Computed values

r²SCAN+rVV10 run on anatase TiO2(001) with 3.1 HF per nm² adsorbed on the clean surface, 1.28 nm² surface cell (remark: a rebuilt layer, which a real surface needn't reach; the starting surface has a lower form) finished: Q_Bader (mean, before modification) of surface Ti that ends up bonded to 1 added F = 2.29 e, mean net atomic charge (Bader) after modification, surface Ti with 1 added F neighbours = 2.35 e, ⟨d(Ti–O)⟩ of the intact back bonds before modification for surface Ti bonded to 1 of the added F atoms = 1.908 Å, mean interatomic distance along intact Ti–O back bonds in the modified surface, for surface Ti binding 1 added F = 1.924 Å